Calculations on CaGe2Pt [#166] with vdW-DF3-opt1 yield an atomic volume of 20 Å^3/atom.

Calculations on Co2Pt2NiAl5 [Amm2] (+1.2% uniaxial strain along [010]) with MACE-MPA-0 (machine-learned potential) yield an atomic volume of 13 Å^3/atom.